{"compound": "purple plague", "space_group": "Fm-3m", "system": "vacancy-mediated migration of Sb, substitutional on the Al site, paired with V_Al", "method": "PBEsol on r2SCAN geometries", "remark": "not checked against measurements", "vacancy–solute binding energy, positive for attraction [eV]": 0.54}